Calculated properties

We ran PBEsol on rescaled r2SCAN geometries on a free-standing (111) nanofilm (thickness 0.22 nm) of cubic Rh (space group Fm3̄m) (1 monolayer, 300 K, transport along [101̄]) (remark: not checked against measurements) and found that its ballistic conductance per width (Fermi level shifted by -0.2 eV) is 9.61 G₀/nm, its ballistic conductance per width (Fermi level shifted by -0.1 eV) is 9.56 G₀/nm, its ballistic conductance per width (Fermi level shifted by +0.1 eV) is 9.63 G₀/nm and its ballistic conductance per width (Fermi level shifted by +0.2 eV) is 8.97 G₀/nm.